First-principles data

compound	symmetry	case	theory	mean outward relaxation of the nearest neighbours around the defect [Å]	greatest distance moved by any host atom [Å]
TaNb3C2N2	P-6m2	neutral Nb vacancy (next to 3 C and 3 N), 32-atom cell	DFT-r2SCAN	0.061	0.098
Ni8Sb	I4/mmm	neutral Ni vacancy (next to 10 Ni and 2 Sb), 27-atom cell	DFT-r2SCAN	-0.022	0.099
monoclinic In4GaPSb4	Cm	neutral missing Sb atom (site 1 of 4), 30-atom supercell	DFT-r2SCAN	-0.305	0.634
cubic RuCoGaSi	F-43m	neutral Ga on the Co site, 32-atom supercell	DFT-r2SCAN	0.081	0.093
orthorhombic La5Rh2Bi	Fmmm	neutral Rh on the Bi site, 32-atom supercell	DFT-r2SCAN	-0.147	0.332
rhombohedral Cd7ZnS7Te	R3m	neutral missing Cd atom (site 6 of 7), 48-atom supercell	DFT-r2SCAN	-0.112	0.192
tetragonal Sr2Mg3GaSn4	P-4m2	neutral Ga on the Sn site (site 2 of 3), 30-atom supercell	DFT-r2SCAN	-0.127	0.141
Sc5Ru4Ga	P4/mmm	neutral Sc vacancy (site 2 of 3), 40-atom cell	DFT-r2SCAN	-0.051	0.362
rhombohedral BaMgAuAg	R3m	neutral missing Mg atom, 32-atom supercell	DFT-r2SCAN	-0.041	0.138
orthorhombic Y3Sn7	Cmmm	neutral missing Sn atom (site 1 of 4), 30-atom supercell	DFT-r2SCAN	-0.051	0.087
YNb2Pd9	P4/mmm	neutral Nb vacancy, 24-atom cell	DFT-r2SCAN	-0.008	0.150
tetragonal YScInN3	P4/nmm	neutral missing Y atom, 48-atom supercell	DFT-r2SCAN	0.129	0.272
trigonal Ba3SSe2	P-3m1	neutral S on the Se site, 24-atom supercell	DFT-r2SCAN	-0.044	0.044
triclinic CrTiVSe4	P1	neutral missing Se atom (next to 1 Cr, 2 Ti and 1 V), 35-atom supercell	DFT-r2SCAN	0.163	0.278
tetragonal LaSnSe	I4/mmm	neutral missing Se atom, 30-atom supercell	DFT-r2SCAN	0.206	0.314
tetragonal Ni5Cu4	I4/mmm	neutral Cu on the Ni site (next to 6 Cu and 6 Ni), 27-atom supercell	DFT-r2SCAN	0.009	0.025
tetragonal MgSc2Pd3	P4/mmm	neutral missing Pd atom (next to 4 Mg, 6 Pd and 4 Sc), 24-atom supercell	DFT-r2SCAN	-0.005	0.099
tetragonal NaAgIn2Te4	I-4	neutral Na on the Ag site, 32-atom supercell	DFT-r2SCAN	0.153	0.160
hexagonal Ti2Nb3CN4	P-6m2	neutral missing C atom, 40-atom supercell	DFT-r2SCAN	0.105	0.107
BaPd2Ge	P63/mmc	neutral Pd-on-Ge antisite, 32-atom cell	DFT-r2SCAN	0.051	0.058
W3MoO8	Cm	neutral W vacancy (site 3 of 3), 36-atom cell	DFT-r2SCAN	0.163	0.371
cubic Cu7P	Fm-3m	neutral missing Cu atom (next to 10 Cu and 2 P), 32-atom supercell	DFT-r2SCAN	-0.040	0.142
tetragonal Nb3Ru5B2	P4/mbm	neutral Nb on the Ru site (4-fold site), 40-atom supercell	DFT-r2SCAN	0.062	0.062
tetragonal Rb3PtO4	I4/mmm	neutral missing O atom, 32-atom supercell	DFT-r2SCAN	0.372	0.542
tetragonal MgMn2Te4	I4_1/amd	neutral missing Mn atom, 28-atom supercell	DFT-r2SCAN	0.005	0.173
tetragonal HfTaV2Ge2	P4mm	neutral missing Hf atom, 24-atom supercell	DFT-r2SCAN	-0.120	0.130
MoRu4Al3	P4/mmm	neutral Al vacancy (site 1 of 3), 32-atom cell	DFT-r2SCAN	-0.027	0.056
hexagonal SrNi2Al9	P6/mmm	neutral missing Ni atom, 24-atom supercell	DFT-r2SCAN	-0.040	0.165
Ti3PtSe6	R-3	neutral Pt-on-Se antisite, 30-atom cell	DFT-r2SCAN	-0.033	0.137
monoclinic ZnTiNb2O8	P2	neutral Ti on the Nb site (6-fold site), 24-atom supercell	DFT-r2SCAN	-0.014	0.184
Hf5Ga2N3	R-3m	neutral Hf vacancy (site 3 of 3), 40-atom cell	DFT-r2SCAN	0.056	0.138
NaLuRuH6	F-43m	neutral Lu vacancy, 36-atom cell	DFT-r2SCAN	0.232	0.235